r2SCAN+rVV10//rev-vdW-DF2 predicts that the elementary step RhCl(PF3)2* → RhCl(PF3)* + PF3* on Rh(111) at an Al precoverage of 11.4 nm⁻² (supercell area of 1.57 nm²) (remark: the same calculation in rev-vdW-DF2 missed its lab check on clean surfaces' barriers; the surface itself rearranges; counts from the reactant's rearranged layer; the top may be too high, as its layer is in a higher form than the reactant's; the search may have missed a lower arrangement of the layer; the slab's lower magnetic state isn't used) has a TS energy vs. gas-phase reactant of -3.66 eV.